Simulation summary

vanadium molybdenum nitride VMoN₂ (Pnnm), fixed NbMoN₂ cell
functional: OFR2
density of states within about 0.2 eV of the Fermi energy: 0.564 states/eV per atom

Y3ScO (Pm-3m)
functional: DFT-r2SCAN
density of states within about 0.2 eV of the Fermi energy: 1.239 states/eV per atom
polycrystalline shear modulus in the Voigt-Reuss-Hill approximation: 21.77 GPa
E_Hill: 58.96 GPa
C11: 74.53 GPa
C12: 64.00 GPa
C44: 50.09 GPa